DFT results

## KGe₂TaO₇ (P3̄1c, trigonal)
r2SCAN meta-GGA results
net magnetic moment μ: 0.00 μ_B/atom

## KAu₃S₂ (P3̄m1, trigonal)
r2SCAN meta-GGA results
net magnetic moment μ: 0.00 μ_B/atom